- Mg2ZnO3 (space group P-3m1), under +3% of biaxial strain in the (0001) plane ({111} on the underlying cubic axes): LAK calculated widest DOS gap near the Fermi level EF 3.855 eV, calculated energy gap between occupied and unoccupied states 3.855 eV